DFT results

Compound & Space group & Case & Theory & Remark & Result \\
\hline
silylation channel of the gas-phase VCl$_4$ + Si$_2$H$_6$ reaction leading to V(SiH$_3$)Cl$_3$ + SiH$_3$Cl & - & - & ωB97M-V//ωB97X-D3(BJ) & not checked against measurements & enthalpy change from reactants to products at 298 K -0.3 kJ/mol; molar Gibbs energy change on reaction at 100 °C and a pressure of 1 bar -6.3 kJ/mol; molar Gibbs energy change on reaction at 200 °C and a pressure of 1 bar -7.3 kJ/mol; molar Gibbs energy change on reaction at 300 °C and a pressure of 1 bar -8.2 kJ/mol; molar Gibbs energy change on reaction at 400 °C and a pressure of 1 bar -9.0 kJ/mol \\
a-AlF$_3$ & - & ligand transfer F* + TiCl4 → Cl* + TiFCl3, which hands Cl to a top Al atom (originally bonded to 5 F), 1.39 nm² supercell & r2SCAN+rVV10 & not checked against measurements; one site of one small amorphous model & E$_{ads}$ before reaction (negative = bound) -0.82 eV; energy of reaction between the separated reactants and the separated products 0.11 eV; reaction energy with products still adsorbed, relative to the separated reactants -1.01 eV; desorption energy of the product molecule 1.13 eV \\
product complex of the gas-phase protolysis Sc(N(CH$_3$)$_2$)3 + HCOOH → Sc(N(CH$_3$)$_2$)2(HCOO) + HN(CH$_3$)$_2$ & - & multiplicity = 1 & PBE0-D3(BJ)//ωB97X-D3(BJ) & not checked against measurements & H − H(separated reactants) at 298 K -261.5 kJ/mol \\
Ti-substituted Hf$_{0.5}$Zr$_{0.5}$O$_2$ with the tetragonal P42/nmc structure and an Ti cation fraction of 12.5% & - & epitaxial constraint: polar phase (111), biaxial strain -2%, orientation of lowest energy for this phase, 1 SQS, Hf$_{14}$Zr$_{14}$Ti$_4$O$_{64}$ & r2SCAN+rVV10 & not checked against measurements; the tetragonal cell is distorted, and is tetragonal only on average & short lattice constant of the pseudocubic cell 5.030 Å; second-longest pseudocubic lattice parameter 5.033 Å; longest pseudocubic lattice constant 5.228 Å \\
interstitial hydrogen near the interface between amorphous Al$_2$O$_3$ and monolayer MoS$_2$ & - & 6.5 Å from interface 1 in a-Al$_2$O$_3$, bonded to 1 O for q = +1 and to 2 Al for q = -1 & HSE06+D3(BJ) & one site in one model; its depth differs with its charge & spin-only total magnetic moment of the supercell, charge state -1 0.00 μB; closest-neighbor bond length of the H atom, to Al, charge state -1 1.654 Å; intrinsic atomic orbital (IAO) partial charge of H in charge state -1 -0.26 e \\
monoclinic hafnium dioxide & - & Sr-H pair ($\mathrm{Sr_{Hf}}$–$\mathrm{H_{i}}$), charge 0, spin 1/2, about C1 symmetry, nucleus: O with 1 O at 2.08 Å and 4 Hf at 2.18 to 2.44 Å, 2.08 Å from the atom with the most spin & r2SCAN on HSE06 geometries & this charge is never the stable one; in a test radical the isotropic part was over 25% off the all-electron value & ¹⁷O Fermi contact term -98.8 MHz; ¹⁷O dipolar hyperfine coupling T (A∥ = a$_{iso}$ + 2T) -65.7 MHz \\
Cr adatom on a freestanding 1T-phase HfS$_2$ monolayer & - & - & HSE06 & - & thermodynamically stable charge state with the Fermi level at mid-gap 1 e; highest accessible stable charge state q 2 e; lowest thermodynamically stable charge state 0.00 e \\
4H-SiC & P63mc & Cl on C's site next to Mg on Si's site, 4H polytype, charge 0, spin 1/2, on the hexagonal site of C and the quasi-cubic site of Si, about C1 symmetry, nucleus: C with 4 Si at 1.83 to 1.90 Å, 1.83 Å from the atom with the most spin, the higher in isotropic coupling's size of 2 such & DD-PBE0 on HSE06 geometries & - & carbon-13 contact hyperfine coupling 27.8 MHz; dipolar ¹³C hyperfine coupling constant T (A∥ = a$_{iso}$ + 2T) 2.11 MHz; integrated spin magnetization in the atom's Voronoi volume 0.031 electrons \\
SnO$_2$ (amorphous) & - & reaction Sn-O + CH3OH → Sn-OCH3 + H-O of one molecule with one Sn-O bond, minimum from a search over such bonds & r2SCAN+rVV10 & this method missed its lab check on reaction energies; a learned potential made the glass; the search is unsure in glasses with a metal & reaction energy ΔE referenced to the isolated molecule and the bare glass, negative if favorable 0.19 eV \\
α-cristobalite SiO$_2$(101) with 4.9 Q³ silanols/nm² & - & surface O atom (bonded to H and Si, and to Al of the adsorbate; donating an H bond to O; 0.1 Å below the adsorbate-free surface's top heavy atom) beside intact adsorbed AlI3, surface coverage 0.61 nm⁻² & PBEsol ΔSCF on r2SCAN+rVV10 geometries & its lab check passed, but had no case like this & E$_B$(O 1s) (adsorbate-free surface E$_{vac}$ = 0, calibrated to one experimental line) 539.74 eV; O 1s BE shift from the substrate signal 1.80 eV \\
RuCl₂(CO)₃ on Ru(0001) with 15.7 preadsorbed Zn atoms per nm² & - & slab cell with a surface area of 1.59 nm² & rev-vdW-DF2 & it may split as it lands & net QTAIM charge on the adsorbate -0.77 e; ΔWF on adsorption 0.11 eV; ω$_{max}$ of the adsorbate (harmonic) 2047 cm^-1 \\
AuAl2 & Fm-3m & W on Au's site, rich limits set by the pure elements or spontaneous vacancies, ignoring other compounds & optB86b-vdW on r2SCAN geometries & not checked against measurements & heat of solution of bulk tungsten at the Au-rich limit 3.37 eV; heat of solution of bulk tungsten at the Al-rich limit 2.05 eV \\
amorphous ternary oxide containing indium and zinc in a mole ratio of 1 to 5 & - & In atom (bonded to 5 O; 3.79 Å from the defect) at interstitial H (charge -1; as a hydroxyl; nearest metals Zn at 2.4 Å, Zn at 2.6 Å, Zn at 2.7 Å, Zn at 2.9 Å and Zn at 3.0 Å) & HSE06 on r2SCAN geometries & such values missed their lab check, which had only other elements; a learned potential made the glass; it may ionize in a larger cell; metals trap two of the electrons, and in HSE06 such forms are almost never as stable as charge +1 & ¹¹⁵In quadrupolar coupling constant C_Q 270 MHz \\
O-vacancy defect near the interface between HfO$_2$ and GaN(0001) & - & interface 2, GaN (000-1) (N face)/amorphous HfO$_2$, d = 1.5 Å into the HfO$_2$, site bonded to 3 Hf atoms & r2SCAN & one site in one model; a nearby site is lower; a lower state of another sort isn't counted; the defect moves or rebonds away from this site; a lower structure may be missing; the same calculation in HSE06 missed its lab check & defect effective U parameter centered on charge state +1 1.85 eV \\
wurtzite gallium(III) nitride & - & Ca-P pair ($\mathrm{Ca_{Ga}}$–$\mathrm{P_{N}}$), net magnetization 1 μB (q = +2), 0 μB (q = +1), metastable geometry for q = +1 & r2SCAN & it has rearranged away from the named sites; one charge is never the lowest (negative U); such values missed their lab check & spectral width of the emission at T = 0 K (e⁻ capture, initial q = +2) 0.38 eV \\
wurtzite aluminium nitride & - & Ge-vacancy pair ($\mathrm{Ge_{Al}}$–$\mathrm{V_{N}}$), net magnetization 1 μB (q = -1), 0 μB (q = -2), metastable geometry for q = -2 & r2SCAN & one charge is never the lowest (negative U) & total mass-weighted distortion ΔQ (-1/-2) 3.07 amu^½ Å; maximum ionic displacement between the -1 and -2 charge states 0.26 Å \\